Simulation summary

Mo(110)-(2×1) with 0.5 ML of O in threefold hollow sites, O atom (in C8H10O2Ru; bonded to C, and to 2 Mo of the surface) of reacted tricarbonyl(2,3-dimethylbutadiene)ruthenium (split into C8H10O2Ru (on Mo and O) and CO (on Mo)), coverage 0.89 per nm²; r2SCAN+rVV10 (remark: other products may be lower); bond length O-C: 1.26 Å; shortest bond length O-Mo (to the surface): 2.27 Å; longest bond length O-Mo (to the surface): 2.34 Å; height above the adsorbate-free surface's top heavy atom: 0.8 Å
bare Co(0001) slab, O atom (in C8H10O2Ru; bonded to C, and to Co of the surface; one of 2 alike) of the adsorbed product of the step Ru(dmbd)(CO)3 → Ru(dmbd)(CO)2* + CO* (dmbd = 2,3-dimethylbutadiene), coverage 1.19 per nm²; r2SCAN+rVV10 (remark: the product may have lower forms); bond length O-C: 1.23 Å; bond length O-Co (to the surface): 2.12 Å; height above the adsorbate-free surface's top heavy atom: 2.1 Å
bare Ru(0001) slab, O atom (in C4O4W; bonded to C; one of 2 alike) of the adsorbed product of the step W(CO)5* → W(CO)4* + CO* (earlier: W(CO)6 dissociates at its bond to CO), coverage 0.99 per nm²; r2SCAN+rVV10 (remark: the product may have lower forms); bond length O-C: 1.14 Å; height above the adsorbate-free surface's top heavy atom: 4.8 Å
4H-SiC (space group P63mc), C on Si's site next to interstitial O, 4H polytype, charge 0, C1 symmetry; r²SCAN; bond length O-C (at the defect): 1.413 Å; bond length C-C (the shortest at the defect): 1.557 Å; net spin moment: 0 μB
α-cristobalite SiO2 (101) with silanol number αOH = 4.9 nm⁻² (single silanols), O atom (in C9H23HfN2O; bonded to C and Hf; accepting an H bond from O) of the adsorbed product of the step O-Hf(NEtMe)3* + iPrOH → O-Hf(NEtMe)2(OiPr)* + HNEtMe (earlier: Hf(NEtMe)4 binds at O-H and loses NEtMe as HNEtMe), coverage 0.61 per nm²; r2SCAN+rVV10 (remark: the product may have lower forms); bond length O-C: 1.43 Å; bond length O-Hf: 1.98 Å; hydrogen-bond length from H to its acceptor (accepted from O): 1.64 Å; height above the adsorbate-free surface's top heavy atom: 1.4 Å
non-crystalline InGaZnO4 carrying 6.9 OH per nm² of surface, O atom (bonded to C and Al, and to Ga of the surface) of intact adsorbed AlMe2(OiPr), coverage 0.86 per nm²; r2SCAN+rVV10 (remark: one small patch, and a learned potential made the glass; the surface is metastable, as it has a lower form; a bond of the surface opens); bond length O-C: 1.45 Å; bond length O-Al: 1.85 Å; bond length O-Ga (to the surface): 1.89 Å; height above the adsorbate-free surface's top heavy atom: 0.6 Å
gaseous dicarbonyl(cyclopentadienyl)cobalt (CoCp(CO)2), O atom (bonded to C; one of 2 alike), isolated molecule; r2SCAN+rVV10; bond length O-C: 1.15 Å
Ir(111)-(2×2)-O (θ = 1/4, fcc sites), O atom (bonded to C; accepting an H bond from O) of intact adsorbed acetylacetone (enol), coverage 0.98 per nm²; r2SCAN+rVV10 (remark: a bond of the surface opens); bond length O-C: 1.24 Å; hydrogen-bond length from H to its acceptor (accepted from O): 1.62 Å; height above the adsorbate-free surface's top heavy atom: 1.9 Å
hydroxylated monoclinic HfO2(-111), with 2.3 terminal OH and 2.3 bridging OH per nm², O atom (bonded to C and Hf) of intact adsorbed Hf(OMe)4, coverage 0.76 per nm²; r2SCAN+rVV10 (remark: a bond of the surface opens); bond length O-C: 1.39 Å; bond length O-Hf: 1.92 Å; height above the adsorbate-free surface's top heavy atom: 2.7 Å
CH3-terminated Si(111) (one CH3 per surface Si atom), O atom (in CO2; bonded to C) of reacted CO2 (turned into C2H3O2 (with CH3 from the slab, on Si)), coverage 0.87 per nm²; r2SCAN+rVV10 (remark: other products may be lower); bond length O-C: 1.21 Å; height above the adsorbate-free surface's top heavy atom: 0.8 Å
β-Si3N4(0001) slab terminated by 6.0 NH2 and 6.0 NH per square nanometer of surface, O atom (in C5HF6O2, which has no bond to the surface; bonded to C; accepting an H bond from N; one of 2 alike) of reacted hexafluoroacetylacetone (enol) (split into C5HF6O2 (with no bond to the surface) and H (on N)), coverage 0.67 per nm²; r2SCAN+rVV10 (remark: other products may be lower); bond length O-C: 1.24 Å; hydrogen-bond length from H to its acceptor (accepted from N): 2.08 Å; height above the adsorbate-free surface's top heavy atom: 2.0 Å
F-terminated amorphous Al2O3 (7.2 F nm⁻²), O atom (bonded to C) of intact adsorbed CoCp(CO)2, coverage 0.90 per nm²; r2SCAN+rVV10 (remark: one small patch, and a learned potential made the glass; the surface is metastable, as it has a lower form; a bond of the surface opens); bond length O-C: 1.15 Å; height above the adsorbate-free surface's top heavy atom: 0.8 Å